formula; case; functional; remark; result
Al2O3 (amorphous, initially bare) after HCl adsorption to a surface coverage of 14.4 per square nanometer; removal of one surface atom as H2O(g), 1.11 nm² cell; RPBE//r2SCAN+rVV10; "not checked against measurements; a rebuilt layer, which a real surface needn't reach; an upper bound; one patch of a glass that a learned potential made"; minimum removal energy over the sites sampled, any ligands coming from the surface 0.75 eV
the gas-phase dissociative ionization e⁻ + FeCl(CO) → FeCl⁺ + CO + 2 e⁻; -; B2GP-PLYP-D3(BJ)//ωB97X-D3(BJ); "not checked against measurements; spin-contaminated"; thermodynamic threshold (T = 0 K) 9.30 eV
missing oxygen atom in amorphous In-Ga-Zn oxide with In, Ga and Zn in the atomic ratio 1:3:6; 154-atom sample no. 3; HISS; "a learned potential made the glass; not checked against measurements"; CTL (+2/0) depth from the CBM, most stable site at each charge 0.33 eV
bare Si(100), with buckled dimers (p(2×2)); SnCl4 adsorbed, 1.18 nm² cell; rev-vdW-DF2//r2SCAN+rVV10; "this method missed its lab check on desorption; a lower, reacted state exists"; molecular ΔE_ads (negative for binding) -0.58 eV